* TiNb2Mo6 (space group P-1), (010) surface, 13.3 Å film: HISS theoretical band gap 0.00 eV
* (100)-oriented Sr2Ag2Ga surface (space group C2/c), film thickness 15.0 Å: DFT-PBEsol γ_surf 0.62 J m-2
* YNbSe4 (space group I41/a): PET-OMAD-S (machine-learned potential) average volume per atom 25.3 Å³ per atom
* Zr3GeO8 (space group P-43m): DFT (LDA) (remark: doubtful: it includes the strain energy of another functional's geometry) E_form -3.56 eV atom⁻¹